First-principles data

compound & symmetry & case & method & remark & result \\
\hline
NO-covered Rh(111) & - & lateral cell area: 1.01 nm² & r²SCAN+rVV10//rev-vdW-DF2 & lies above a mixture of thinner and denser layers in rev-vdW-DF2; the slab's lower magnetic state isn't used & coverage-averaged adsorption energy at 13.9/nm², per adsorbate, negative when stable -2.14 eV \\
CH$_{3}$OH* fragmentation step giving CH$_{3}$* + OH* on an IrAl(110) slab with an Al/Ir mixed termination & - & - & harmonic transition-state theory on r²SCAN+rVV10//rev-vdW-DF2 & the same calculation in rev-vdW-DF2 missed its lab check on barriers & log10 of the forward rate constant in s⁻¹ at 200 °C -1.4; log10 of the forward rate constant in s⁻¹ at 300 °C 1.2; log10 of the forward rate constant in s⁻¹ at 400 °C 3.1; log10 of the reverse rate constant in s⁻¹ at 300 °C, per site at unit coverages -5.6; log10 of the reactive uptake coefficient per gas-surface collision at T = 300 °C -7.8 \\
Σ77 (645)[11-2] symmetric tilt grain boundary in fcc Al & - & - & r2SCAN & this method missed its lab check & E$_{GB}$ 0.581 J/m^2; interface excess volume per area 0.34 Å \\
amorphous InGaZnO4 (cooled at 270 K/ps) & - & Zn atom (bonded to 5 O; 3.49 Å from the defect) at interstitial H (charge -1; as a hydroxyl; nearest metals Ga at 2.4 Å, In at 2.5 Å, Zn at 2.5 Å, In at 2.8 Å and In at 2.8 Å) & r2SCAN & not checked against measurements; a learned potential made the glass; metals trap two of the electrons, and in HSE06 such forms are almost never as stable as charge +1; includes a lasting rearrangement of the glass; without the cell's charged background, about 0.2 eV higher per unit of positive charge; with the core hole its sign may differ & initial-state ΔBE(Zn 1s) vs. the Zn mean in the defect-free film 0.06 eV; initial-state Zn 1s core-level shift (CLS) from the same atom's binding energy in the pristine structure -0.35 eV \\
ScIr3Si7 & R-3c & r2SCAN structure & r2SCAN & its Fermi surface is small, so slight doping could change this greatly & ρ₀λ product along a (constant mean free path approximation) 259 ×10⁻¹⁶ Ω m²; (ρ₀λ)_c, constant mean free path 372 ×10⁻¹⁶ Ω m²; ρλ (constant λ, from direction-averaged σ) 288 ×10⁻¹⁶ Ω m² \\
bulk MgCl2 & R-3m & etch reaction MgCl2(s) + 2 NMe3(g) → MgCl2(NMe3)2(g) & r²SCAN+rVV10 & - & overall reaction energy, normalized per atom removed 0.02 eV \\
dissociative ionization of gaseous GeBr$_{2}$ into GeBr + Br⁺ + 2 e⁻ by electron impact & - & - & PBE0-D3(BJ)//ωB97X-D3(BJ) & not checked against measurements & thermodynamic threshold (T = 0 K) 15.21 eV \\
YF3(010) & - & reaction Y* + F* + Al(CH3)3(g) → Y(CH3)* + AlF(CH3)2(g) at a top Y atom (originally bonded to 8 F), 1.66 nm² cell & RPBE//r²SCAN+rVV10 & not checked against measurements & ligand uptake energy (negative = exothermic) 0.90 eV \\
isolated neutral Fe–Tl atom pair & - & lowest electronic state found, head-on collision, vs. center-of-mass energy & scalar-relativistic PBE0 & not checked against measurements; lacks spin-orbit coupling, which matters here & distance of closest approach at 1 eV 2.048 Å; distance of closest approach at 3 eV 1.913 Å; distance of closest approach at 10 eV 1.686 Å; distance of closest approach at 30 eV 1.435 Å; distance of closest approach at 100 eV 1.141 Å \\
gas-phase ion-pair production with cation rearrangement (e⁻ + TiH$_{3}$(SH) → TiH$_{3}$⁺ + SH⁻ + e⁻) & - & - & r²SCAN-D4//ωB97X-D3(BJ) & not checked against measurements & thermodynamic threshold (T = 0 K) 8.44 eV \\
bilayer of WSSe (S-W-Se from the bottom) on MoSe2 in AbA AbA stacking & - & anion positions in capital letters, lowest plane first, strained to remove the lattice mismatch & r²SCAN+rVV10 & not checked against measurements & total energy minus that of the AbA BcB stacking sequence 73.33 meV per unit cell; interlayer distance between facing atomic planes 3.800 Å; electrostatic potential offset between vacuum plateaus (top minus bottom) 680.1 mV \\
O$_{3}$ on a Ge(100)-(2×1) slab whose dimers each hold one OH and one H, with all OH on the same side of the row & - & molecularly adsorbed at 0.78 per nm² & HSE06-D3//r²SCAN+rVV10 & not checked against measurements; at best metastable, as a reacted form is lower in r2SCAN+rVV10; a bond of the surface opens & adsorption energy (negative if bound) -1.12 eV \\
Si–Si bond scission by aqueous OH⁻ in SiH$_{2}$(OH)-Si(GeH$_{3}$)$_{3}$ (SiGe cluster model) & - & microsolvated by 3 extra waters, 1 mol/L etchant, associative route & ωB97M-V/SMD//B3LYP-D4 & this method missed its lab check & E$_{elec}$(PC) rel. to isolated reactants -164.4 kJ mol⁻¹ \\
gaseous GaCl2(NSi2H6) & - & name: dichloro(disilylamido)gallium & ωB97M-V without VV10//ωB97X-D3(BJ) & - & magnitude of the dipole moment 1.22 D \\
bare (110)-oriented tungsten surface & - & ordered monolayer of the sulfonic acid C10H5F17O3S (R-SO3H → RSO3* + ½ H2, R = 1H,1H,2H,2H-perfluorodecyl), 3.54 × 10¹⁴ molecules/cm², 1 per cell & r²SCAN+rVV10 on rev-vdW-DF2 geometries & not checked against measurements & monolayer formation energy per molecule from the uncoated substrate and the vapor (negative values favorable) -3.47 eV; work function Φ of the uncoated substrate 5.02 eV \\
the gas-phase dissociative ionization e⁻ + MgCp(SH) → Mg(SH) + Cp⁺ + 2 e⁻ & - & - & PBE0-D3(BJ)//ωB97X-D3(BJ) & not checked against measurements & thermodynamic threshold (T = 0 K) 11.69 eV \\
a-WO$_{3}$ with 4.1 OH/nm² (W native oxide model) & - & reaction [C4H9S]* + MoCl5 → Cl* + [C4H9S]MoCl4 at a full inhibitor layer of butanethiol (bound by BuSH + OH* → C4H9S* + H2O; 4.1 per nm²), slab cell with a surface area of 1.46 nm² & rev-vdW-DF2//r²SCAN+rVV10 & not checked against measurements; a lower path may exist; an unconfirmed saddle; one patch of a glass that a learned potential made & E$_{TS}$ relative to the separated reactants 0.45 eV; reaction barrier from the adsorbed state 1.00 eV \\
ScRh$_{3}$Si$_{7}$ & R$\bar{3}$c, rhombohedral & r²SCAN geometry & r²SCAN + SOC + Boltzmann transport with a constant mean free path & not checked against measurements & three-axis-averaged transverse orbital Δρ/ρ(0) at Bℓ = 100 T nm (ℓ the mean free path) 1.2 %; three-axis-averaged transverse orbital Δρ/ρ(0) at Bℓ = 1000 T nm (ℓ the mean free path) 63 %; ordinary (orbital) longitudinal magnetoresistance averaged over three axes at a field–mean-free-path product of 100 T nm 0.54 %; ordinary (orbital) longitudinal magnetoresistance averaged over three axes at a field–mean-free-path product of 1000 T nm 17 % \\
rutile titanium dioxide & P4$_{2}$/mnm, tetragonal & F dopant on an O site (FO), charge 0, spin 1/2, about Cs symmetry, nucleus: F with 3 Ti at 2.08 to 2.14 Å, part of the defect, 2.08 Å from the atom with the most spin & HSE06 & in a test radical the isotropic part was over 25% off the all-electron value & isotropic ¹⁹F hyperfine coupling constant -4.58 MHz; ¹⁹F axial hyperfine parameter (A∥ − a$_{iso}$)/2 15.1 MHz \\
dissociative attachment of a free electron to BHFCl (gas phase, products BFCl⁻ and H) & - & - & r²SCAN-D4//ωB97X-D3(BJ) & not checked against measurements & thermodynamic threshold (T = 0 K) 3.18 eV \\
α-quartz SiO$_{2}$(0001) surface with a geminal silanol density of 9.7 nm⁻² & - & ordered monolayer of the silanetriol C8H20O3Si (O-H* + R-Si(OH)3 → O-Si(OH)2R* + H2O, R = octyl), 3.25 × 10¹⁴ molecules/cm², 2 per cell & rev-vdW-DF2 & this kind of calculation missed its lab check; the silanes aren't cross-linked & z$_{max}$(molecules) − z$_{max}$(uncoated surface), excluding H atoms 10.6 Å \\
HfO$_{2}$:Y (Pca2₁, 12.5% cation-site substitution, 3.12% of O sites vacant for charge balance) & - & (111) epitaxial film, +2% biaxial strain, alloy modeled by one Hf$_{28}$Y$_{4}$O$_{62}$ SQS & PBEsol & not checked against measurements & orientationally averaged static dielectric constant, clamped cell 28.2; static dielectric constant perpendicular to the film plane at constant strain 28.4; orientationally averaged ε$_{∞}$ 4.97; long-axis (a) static dielectric constant, strain-clamped 22.6; static dielectric tensor component ε$_{22}$ at constant strain 29.0; polar-axis (c) static dielectric constant, strain-clamped 33.1 \\
B19 MoRh & - & monocrystalline with (001) top facet, current flow in the plane of that facet and normal to [010], zero surface specularity & PBEsol + a Boltzmann size-effect model & not checked against measurements; its bulk resistivity comes from a calculation that missed its lab check; the lattice has imaginary phonons at 295 K in one or more functionals & electrical resistivity at T = 295 K for a square cross-section interconnect line with 5 nm width 21.4 uOhm cm; electrical resistivity at T = 295 K for a square cross-section interconnect line with 10 nm width 16.5 uOhm cm; electrical resistivity at T = 295 K for a square cross-section interconnect line with 20 nm width 13.9 uOhm cm \\
an isolated pair of neutral Zn and Bi atoms & - & lowest electronic state found, classical scattering by the repulsive part of the potential, Bi striking Zn at rest, by laboratory energy & scalar-relativistic r²SCAN & not checked against measurements & nuclear stopping power per unit atomic number density at 420 eV 734 eV Å²; nuclear stopping power per unit atomic number density at 1259 eV 1430 eV Å²; nuclear stopping power per unit atomic number density at 4196 eV 2720 eV Å²; nuclear stopping power per unit atomic number density at 12589 eV 4500 eV Å² \\